DFT results

## low-density non-crystalline InGaZnO4 (mass density 4.75 g/cm³), O atom (bonded to 1 Ga and 2 Zn; 3.85 Å from the defect) at an O vacancy (charge +2; the missing O was bonded to 2 In and 1 Ga; nearest metals Ga at 1.7 Å, In at 2.5 Å, In at 2.7 Å, Zn at 3.1 Å and In at 3.4 Å)
r2SCAN meta-GGA results
remark: not checked against measurements; a learned potential made the glass; without the cell's charged background, about 0.2 eV higher per unit of positive charge; with the core hole its sign may differ
initial-state O 1s binding-energy shift (relative to its element's mean in the defect-free film): 0.50 eV
initial-state O 1s binding-energy shift (relative to the same atom without the defect): 0.15 eV